[rev-vdW-DF2] rhombohedral magnesium telluride (space group R-3m): calculated smallest direct gap = 1.997 eV [experiment: MgTe (zincblende, F-43m): band gap 3.4 eV (direct, low temperature)]
[PET-MAD-S 1.6 (machine-learned potential)] body-centered cubic niobium, under uniaxial strain of -1.5% in the [001] direction: energy relative to the unstrained cell = 1.117 meV/atom, uniaxial stress, positive in tension = -1.232 GPa
[PET-OMat-S (machine-learned potential)] rhombohedral RbAlC₂O₆ (space group R-3) (remark: without LO-TO splitting): top optical phonon = 1408 cm⁻¹
[GW (G0W0@r²SCAN)] tetragonal LiCuAl₂S₄ (space group I-4), same cell size and shape as LiCuAl₂Se₄: calculated smallest direct gap = 2.766 eV
[DFT (PBEsol)] rhombohedral Al₇P₅Sb₂ (space group R3m): bulk modulus = 73 GPa
[MACE-MPA-0 (machine-learned potential)] trigonal LaPt₂AgSi₂ (space group P-3m1): energy of formation = -0.78 eV per atom
[TPSSh] half-Heusler ScPtSb (space group F-43m): calculated band gap = 0.95 eV
[HSE06+D3(BJ)] In4Se3S (space group R3m), -0.5% uniaxial strain along [11-20]: calculated band gap = 1.28 eV